Computed values

Within PBE, zincblende boron nitride is found to have a unit cell dimension a of 3.624 Å, a crystal density of 3.464 g/cc and a mean NN distance of 1.569 Å. Measurements on BN (F-43m) find a = 3.615 Å (cubic (fcc)) and a density of 3480 kg/m³ (cubic (β)).
Within PBE, Na3Mg3FeGe4 in P63mc is found to have a heat of formation of -0.05 eV/atom.